Computed values

r2SCAN predicts that Zr2RuRh [P4/mmm] has a small-sphere absorption in water over the 400–700 nm range of 13 μm²/μm³ and a small-sphere absorption in water over the 700–1350 nm range of 6.3 μm²/μm³.
r²SCAN+rVV10 shifted to the HSE06 gap gives RbSb2Se4 [P-1] a real part of the refractive index at 589 nm with the electric field 13° off the a axis of 3.50, a refractive index at 589 nm at 33° to the c axis of 4.04 and a principal refractive index at 589 nm (28° from b) of 4.49.